Computed values

the reaction HCHO* → HCO* + H* on Mo(110) precovered with 2.3 (EtCp) per nm², 1.75 nm² cell; harmonic transition-state theory on r2SCAN+rVV10//rev-vdW-DF2 (remark: the same calculation in rev-vdW-DF2 missed its lab check on clean surfaces' barriers; any barrier to entering the layer is left out); log10(reaction probability per collision from the gas) at 300 °C, site blocking by the layer ignored: 0.0
the reaction TaI5* + H* → TaI4* + HI* on Si-terminated TaSi2(10-12) precovered with 13.8 H per nm², 1.53 nm² cell; rev-vdW-DF2 (remark: this method missed its lab check on clean surfaces' barriers; the surface itself rearranges; the layer rearranges into a higher form than its reference, and a lower one may exist; the clean surface was searched harder than the layer; only an estimate, as no saddle converged; it binds differently on the clean surface; the clean surface's value is doubtful); ΔEa,app (covered − clean), with gas-phase reference states: 1.34 eV
bilayer of H-WSTe (S-W-Te from the bottom) in AbA BaB stacking, sites lettered from the bottom, anions in capitals; rev-vdW-DF2 (remark: not checked against measurements; rough, as the gap is nearly or fully closed); electrostatic potential step Δφ across the slab (vacuum above minus below): 2597.1 mV; frequency of the shearing vibration between rigid layers: 16.2 cm^-1; layer-breathing phonon frequency with the layers treated as rigid: 27.5 cm^-1
reaction Ir(MeCp)(cod)* → Ir(cyclo[C(CH2)CHCHCHCH])(cod)* + H* on Ir(211) precovered with 1.1 (MeCp) per nm², 1.82 nm² cell, cod: 1,5-cyclooctadiene; optB88-vdW//rev-vdW-DF2 (remark: the same calculation in rev-vdW-DF2 missed its lab check on clean surfaces' barriers; it binds differently on the clean surface); ΔEa,app (covered − clean), with gas-phase reference states: 0.46 eV
AlZr3 (space group Pm-3m, No. 221), disorder due to antisite defects, long-range order parameter 0.00, where 1 is ordered and 0 random, atoms at rest, averaged over directions; LDA + Kubo-Greenwood on PBEsol geometries (remark: not checked against measurements; a cell changed shape, which a film might not allow); residual (zero-temperature) resistivity: 111 μΩ cm
(Li, In) co-doped layered hexagonal ZnO with 25% Li and 25% In on the cation sites, layers held flat, stress-free, one quasi-random Zn24Li12In12O48 cell; r²SCAN (remark: not checked against measurements); a: 3.503 angstrom; lattice constant c: 4.474 angstrom
Ru (space group P63/mmc, No. 194), pair of substitutional tungsten (replacing ruthenium) and interstitial carbon atoms, 96-site supercell, 4.54 Å apart, sharing 1 host neighbour, C beside 6 Ru; PBEsol on rescaled r2SCAN geometries (remark: not checked against measurements; may not be converged with the k-mesh); binding energy (positive for attraction): 0.003 eV
initially bare Si(100), with buckled dimers (p(2×2)), after adsorbing 6.8 HBr per nm², removal of one surface atom as SiBr3(g), 1.18 nm² cell; r2SCAN+rVV10 (remark: not checked against measurements; a rebuilt layer, which a real surface needn't reach; an upper bound); energy required for removal at the least strongly held site found, any ligands being taken from the surface: 3.00 eV
amorphous InGaZnO4 with a low mass density of 4.75 g cm⁻³, Zn atom (neighbours O at 1.96, 1.96 and 2.15 Å; H at 1.73 Å; nearest metal Zn at 2.63 Å; 1.73 Å from the defect) at an O vacancy with one H 4.3 Å away (charge +1; as H on metal; the missing O was bonded to 2 In and 1 Ga; the metals nearest to the vacant site are Ga at 1.9 Å, In at 2.4 Å, In at 2.9 Å, Zn at 3.3 Å and Zn at 4.0 Å); HSE06 ΔSCF on r2SCAN geometries (remark: not checked against measurements; a learned potential made the glass; without the cell's charged background, about 0.2 eV higher per unit of positive charge); Zn 2p core-level binding energy shift relative to the Zn average in the defect-free film: 0.58 eV
O vacancy near the SiO2/GaN interface, polar faces of GaN, 1.8 Å into the amorphous SiO2 from interface 2, the N face, (000-1), of GaN against SiO2, total charge +1, reaction: H in the O vacancy → the vacancy + H on a nearby anion; HISS + transition-state theory with a kT/h prefactor (remark: one path at one site in one model; not checked against measurements); log10(kf/s⁻¹) with zero-point energy correction at 125 °C: -6.0; log10(kf/s⁻¹) with zero-point energy correction at 400 °C: 2.0; zero-point-corrected log10 of the reverse reaction rate in s⁻¹ at 125 °C: 1.3; zero-point-corrected log10 of the reverse reaction rate in s⁻¹ at 400 °C: 6.3
initially bare W(110), then modified (added H: 1.2 per nm²), recoil ejection of W from the surface, kick along the outward normal to the W atom, which has 10 W-W and 1 W-H bonds to the surface and lies 1.10 Å below the highest atom, 0.85 nm² cell at 0 K, one trajectory after a recoil of 11.1 eV; r2SCAN molecular dynamics; attractive force drawing W back to the surface after 16.19 fs: 3.54 eV/Å; attractive force drawing W back to the surface after 31.59 fs: 3.05 eV/Å; attractive force drawing W back to the surface after 49.19 fs: 3.81 eV/Å; attractive force drawing W back to the surface after 71.19 fs: 3.47 eV/Å; attractive force drawing W back to the surface after 95.39 fs: 2.66 eV/Å; attractive force drawing W back to the surface after 125.19 fs: 1.95 eV/Å
an extra Co atom in amorphous GeSe, charge +2, Fermi level at mid-gap, mean over cells' lowest sites; HSE06 on r2SCAN geometries (remark: not checked against measurements; a learned potential made the glass); solution energy relative to a free cobalt atom: -3.14 eV